Simulation summary

- a-In–Ga–Zn–O with cation ratio In:Ga:Zn = 1:4:1, O atom (bonded to 1 In and 2 Ga; 3.84 Å from the defect) at an O vacancy (charge 0; the missing O was bonded to 1 In and 3 Ga; nearest metals Ga at 1.5 Å, Ga at 2.0 Å, Ga at 2.4 Å, In at 2.5 Å and Ga at 3.2 Å): HSE06 on r²SCAN geometries (remark: such values missed their lab check; a learned potential made the glass) NQCC C_Q for ¹⁷O 4.25 MHz
- bare Si0.5Ge0.5(100) slab with surface dimers buckled in a p(2 × 2) pattern, C atom (in C8H13Pt; bonded to 3 H and C) of reacted Pt(MeCp)Me3 (split into C8H13Pt (on Ge and Si) and CH3 (on Si)), coverage 0.82 per nm²: HSE06 ΔSCF on r²SCAN+rVV10 geometries (remark: its lab check passed, but had no case like this; one random arrangement of the alloy; other products may be lower) C 1s binding energy (referenced to the vacuum level of the adsorbate-free surface, calibrated to one measured line) 290.32 eV
- amorphous In-Ga-O with In:Ga = 1:2, Ga atom (bonded to 5 O; 3.55 Å from the defect) at an O vacancy holding one H (charge +1; as H on metal; the missing O was bonded to 1 In and 2 Ga; nearest metals Ga at 1.7 Å, In at 2.2 Å, Ga at 2.4 Å, In at 3.2 Å and Ga at 3.6 Å): LAK on r²SCAN geometries (remark: such values missed their lab check; a learned potential made the glass; the sign means little, as η is near 1) C_Q(⁷¹Ga) -13.8 MHz
- H_i near the o-HfO2(100)/a-Al2O3 interface, 3.5 Å into the amorphous Al2O3 from interface 1, bonded to 1 O at charge +1, bonded to 2 Al at charge -1: HISS (remark: one site in one model; shallow levels aren't counted; its depth differs with its charge) equilibrium defect charge state for E_F at the orthorhombic HfO2 VBM 1 e, favored charge state at E_F = E_C of orthorhombic HfO2 -1 e
- hexagonal La2O3, nitrogen at the oxygen position adjacent to fluorine at the oxygen position, charge -2, on the O site with 6 La at 2.73 Å and the O site with 4 La at 2.37 to 2.45 Å, atom: O with 4 La at 2.34 to 2.47 Å, 4.0 Å from the defect: HSE06 ΔSCF on r²SCAN geometries (remark: such values missed their lab check) O 1s core-level shift relative to the same site in the perfect crystal -0.34 eV, O 1s BE shift referenced to the mean over O sites in the pristine host -0.21 eV
- MoP in P-6m2, No. 187, free-standing (0001) slab, 3.02 nm thick,, 19 atomic layers, both faces Mo-terminated, with 5.5 F atoms/nm² adsorbed in an ordered layer on the top face, 300 K, current along [11-20]: PBEsol + non-self-consistent spin-orbit coupling on rescaled r²SCAN geometries (remark: not checked against measurements) ballistic conductance per unit width 21.8 G₀/nm, area-specific ballistic conductance G_bal/A 0.563 ×10¹⁵ S/m², area-normalized ballistic conductance relative to bulk 0.898, conductivity relative to bulk at the same constant relaxation time 0.567, ballistic conductance relative to the clean film along the same crystal direction 0.914
- amorphous In-Ga-O with In:Ga = 3:1, O atom (bonded to 2 In and 2 Ga; to 1 In and 2 Ga without the defect; 3.97 Å from the defect) at an O vacancy with one H 3.7 Å away (charge -1; as H on metal; the missing O was bonded to 2 In and 1 Ga; the metals nearest to the vacant site are In at 2.0 Å, In at 2.0 Å, In at 3.4 Å, In at 3.4 Å and In at 3.5 Å): r2SCAN (remark: not checked against measurements; a learned potential made the glass; metals trap two of the electrons, and in HSE06 such forms are almost never as stable as charge +1; without the cell's charged background, about 0.2 eV higher per unit of positive charge; with the core hole its sign may differ) ΔE_B(O 1s, initial state) with respect to the pristine-film O average -0.10 eV, initial-state O 1s core-level binding energy shift relative to the same atom in the defect-free structure -0.31 eV
- second transition structure in the reaction where the OH⁻ anion cleaves the Si–N bond of SiF3–NHSiF3 (a molecular model of silicon nitride) in water, 3 further explicit waters, etchant at 1 mol/L, associative path; at this point: Si-O forms: ωB97M-V/SMD//B3LYP-D4 Si-N Wiberg bond order (bond to the leaving group) 0.64, intrinsic atomic orbital partial charge on the central silicon atom 1.96 e, IAO-derived partial atomic charge on the N being displaced -1.22 e, Wiberg index for the partially formed Si-O bond 0.09
- a-SiO2 on a-InGaZnO4 (model 2), O vacancy with added F (charge +1; 4.0 Å into the amorphous InGaZnO4 from the interface; nearest its centre are F at 0.0 Å, Ga at 1.8 Å and Zn at 2.4 Å) in a stack: PBEsol on HSE06 geometries (remark: atoms' shifts narrowly missed their lab check; one small model of the interface; includes a wider rearrangement of the stack; atoms move off their sites) initial-state O 1s core-electron binding energy shift (ΔCEBE) induced by the defect on one atom lying 2.7 Å from its centre, the higher in value of 2 classes at that radius 0.41 eV, defect-induced initial-state O 1s core-level shift for one atom 2.8 Å from the defect center 0.17 eV, defect-induced initial-state O 1s core-level shift for one atom 2.9 Å from the defect center 0.19 eV, defect-induced initial-state Zn 2p core-level shift for one atom 3.1 Å from the defect center 0.28 eV, initial-state O 1s core-electron binding energy shift (ΔCEBE) induced by the defect on one atom lying 3.1 Å from its centre, the lower in value of 2 classes at that radius -0.16 eV, initial-state O 1s core-electron binding energy shift (ΔCEBE) induced by the defect on one atom lying 3.1 Å from its centre, the higher in value of 2 classes at that radius 0.24 eV
- boron ingress at the stepped (211) face of iridium, 1.4 B atoms/nm², from its most stable site on the surface to that up to 2.15 Å deep: rev-vdW-DF2 + harmonic transition-state theory (remark: not checked against measurements; the saddle leads to a state with a displaced host atom) log₁₀(k/s⁻¹) at 200 °C -5.6, log₁₀(k/s⁻¹) at 300 °C -2.3, log₁₀(k/s⁻¹) at 400 °C 0.0
- gas-phase intermediate on the protolysis route from Ta(OH)3Br2 + H2O to Ta(OH)4Br + HBr, singlet, whose only reacting bonds are the old H-O and the new Ta-O: r²SCAN-D4//ωB97X-D3(BJ) (remark: not checked against measurements) enthalpy relative to the separated reactants at 298 K -22.1 kJ/mol
- layered hexagonal (held flat) GaN with Sr on 4.17% of the cation sites and Ti on 4.17% of the cation sites, stress-free, one quasi-random Ga44Sr2Ti2N48 cell: r²SCAN+rVV10 effective coordination number of Ga 3.6, mean bond distance of Ga to its bonded neighbours 1.950 Å, effective coordination number of Sr 4.7, mean bond distance of Sr to its bonded neighbours 2.340 Å, effective coordination number of Ti 4.3, mean bond distance of Ti to its bonded neighbours 1.988 Å
- amorphous In-Zn-O with In:Zn = 2:1, O atom (bonded to 2 In and 2 Zn; 3.45 Å from the defect) at an O vacancy holding one H (charge +1; as H on metal; the missing O was bonded to 2 In and 1 Zn; nearest metals Zn at 1.8 Å, In at 2.1 Å, In at 2.6 Å, In at 3.7 Å and Zn at 3.8 Å): r2SCAN (remark: such values missed their lab check; a learned potential made the glass; includes a lasting rearrangement of the glass; the sign means little, as η is near 1) NQCC C_Q for ¹⁷O -2.65 MHz, asymmetry parameter η of the electric field gradient tensor 0.91
- a-In–Ga–Zn–O with cation ratio In:Ga:Zn = 2:1:3, O atom (bonded to 2 In, 1 Ga and 1 Zn; to 1 In, 1 Ga and 1 Zn without the defect; 3.89 Å from the defect) at interstitial H (charge -1; as a hydroxyl; nearest metals Zn at 2.4 Å, Zn at 2.5 Å, Ga at 2.5 Å, In at 2.8 Å and Ga at 3.0 Å): r2SCAN (remark: not checked against measurements; a learned potential made the glass; metals trap two of the electrons, and in HSE06 such forms are almost never as stable as charge +1; includes a lasting rearrangement of the glass; without the cell's charged background, about 0.2 eV higher per unit of positive charge; with the core hole its sign may differ) ΔE_B(O 1s, initial state) with respect to the pristine-film O average 0.27 eV, initial-state O 1s core-level binding energy shift relative to the same atom in the defect-free structure 0.20 eV
- SiO2 on the polar faces of 4H-SiC, O atom (bonded to 2 Si at 1.64 to 1.66 Å with an angle of 163°; 3.5 Å from the defect's centre; 1.0 Å into the amorphous SiO2 from the interface at the Si face (0001) of 4H-SiC) at an O vacancy with added F (charge +1; 0.9 Å into the amorphous SiO2 from the interface at the Si face (0001) of 4H-SiC) in a stack: HSE06 (remark: one small model of the interface) net charge on O from ground-state IAO population analysis -0.90 e
- amorphous In-Ga-O with In:Ga = 2:1, O atom (neighbours Ga at 1.85 Å (which has 5 O), Ga at 2.05 Å (5 O), In at 2.18 Å (6 O), In at 2.29 Å (7 O)), defect-free, quenched sample 4, 1 eV broadening, energy scale calibrated to ZnO's measured peak: r²SCAN with a full core hole (remark: such values missed their lab check; a learned potential made the glass) photon energy at which the O K-edge absorption cross section first reaches 0.25 Mb 532.24 eV, center of mass of the O K-edge XAS spectrum between 528 and 548 eV 538.50 eV, O K-edge NEXAFS peak position (1st of 2) 533.9 eV, O K-edge absorption peak energy (2nd of 2 peaks) 538.1 eV
- regular O atom (as a self-trapping site) near the interface of amorphous HfO2 on amorphous In3GaZn2O8, 4.3 Å into the amorphous In3GaZn2O8 from interface 2, at a site bonded to 3 In: HISS (remark: one site in one model; shallow levels aren't counted) charge state stable throughout the band gap of amorphous In3GaZn2O8 0.00 e
- Re6/Ag(111), unreacted with the surface: r²SCAN+rVV10 (remark: this method missed its lab check) energy difference between heaped or upright and flat-lying structures (former minus latter) -1.14 eV
- I adatom on Rh(111) precovered with 11.9 F atoms per nm², 1.01 nm² cell: optB88-vdW//rev-vdW-DF2 (remark: the same calculation in rev-vdW-DF2 missed its lab check on clean surfaces) adsorption energy E_ads (negative = bound) -2.34 eV, ΔΔE_ads vs. clean surface (positive = weaker binding) 0.97 eV
- reaction Ru(EtCp)2* → Ru(EtCp)* + (EtCp)* on Al-terminated RuAl(100) precovered with 4.3 C2H5 per nm², 1.61 nm² cell: harmonic transition-state theory on r²SCAN+rVV10//rev-vdW-DF2 (remark: the same calculation in rev-vdW-DF2 missed its lab check on clean surfaces' barriers; the saddle has no imaginary mode on a rigid slab; DFT didn't follow the whole path; may be too fast, as any rise to the separated fragments isn't counted) decadic logarithm of the forward rate coefficient in s⁻¹ at 200 °C -15.0, decadic logarithm of the forward rate coefficient in s⁻¹ at 300 °C -10.1, decadic logarithm of the forward rate coefficient in s⁻¹ at 400 °C -6.7, log10 of the reactive uptake coefficient at 300 °C, excluding site blocking by the layer -22.3
- ordered AlSb0.5As0.5 in P-4m2, No. 115, manganese interstitial, an ordered alloy, in the growth that favours it most, with chemical potentials relative to the elements of -0.45 eV for Mn: r²SCAN+rVV10 with HSE06 band edges (remark: a lower state may be missing; not checked against measurements) ΔE_f(q = +2) with the Fermi energy at the VBM 0.32 eV, ΔE_f(q = +1) with the Fermi energy at the VBM 1.07 eV, energy of defect formation with the Fermi level at the gap centre 1.66 eV
- Ru in P6_3/mmc, No. 194, brittle cleavage along a (0001) sheet of Co solutes occupying Ru lattice sites, 7.9 Co per nm² or 1 per 2 primitive cells of the plane, neutral cell, cut between atomic planes 2.13 Å apart, with Co on the relaxed surface after cleaving: r2SCAN work function Φ (of the face with Co) 4.70 eV
- Mo3Si(110) surface reaction SiCl4* → SiCl3* + Cl* (Si-terminated slab, 5.9 at./nm² of preadsorbed Si), 1.35 nm² cell: optB88-vdW//rev-vdW-DF2 (remark: the same calculation in rev-vdW-DF2 missed its lab check on clean surfaces' barriers; the clean surface's value is doubtful; it binds differently on the clean surface) coverage-induced shift of the transition-state energy from its clean-surface value, both relative to the gas phase 0.79 eV
- a-In–Ga–Zn–O with cation ratio In:Ga:Zn = 5:1:6, O atom (bonded to 2 In and 2 Zn; 3.21 Å from the defect) at interstitial H (charge +1; as a hydroxyl; nearest metals Zn at 2.5 Å, Zn at 2.5 Å, Zn at 2.5 Å, Zn at 2.6 Å and Zn at 2.8 Å): LAK on r²SCAN geometries (remark: such values missed their lab check; a learned potential made the glass; includes a lasting rearrangement of the glass; the sign means little, as η is near 1) NQCC C_Q for ¹⁷O 1.38 MHz